Computed values

Formula, Symmetry, System, Theory, Migration barrier (within the (0 0 1) plane) [eV], Upper bound on the migration barrier (in all three dimensions) [eV]
SiC, P63mc, "N migration by the interstitial mechanism, 4H, charge -1", DFT (r2SCAN), 2.48, 3.24